gas-phase reaction InMe2(iPr) → InMe2 + iPr
functional: ωB97M-V//PBE0-D3(BJ)
remark: not checked against measurements
bond dissociation enthalpy at 298 K: 225.9 kJ/mol
Gibbs energy of reaction at 298 K and 1 bar: 174 kJ/mol
Gibbs energy of reaction at 500 K and 1 bar: 138 kJ/mol
Gibbs energy of reaction at 700 K and 1 bar: 102 kJ/mol

Rh(acac)(cod) adsorbed on Rh(211), acac: acetylacetonate, cod: 1,5-cyclooctadiene
functional: rev-vdW-DF2
remark: this method missed its lab check
adsorption energy (negative if bound): -2.94 eV
formation energy (against Rh(s), CH4(g), H2O(g) and H2(g)): 10.60 eV